{"formula": "α-cristobalite SiO₂(101) with a single-silanol density of 4.9 nm⁻²", "case": "gain peak (mostly the O-H stretch of weakly hydrogen-bonded OH bonded to Si; the lower in wavenumber of 2 such) in the infrared difference spectrum (after less before, reacting groups only, field normal to the surface, 20 cm-1 line width) of the step O-H* + MoCl5 → O-MoCl4* + HCl, 1.6 nm² surface cell", "xc": "r²SCAN+rVV10", "remark": "not checked against measurements; the product may have lower forms", "IR intensity increase ΔI per cell, as one line of the same peak height [km/mol]": 150}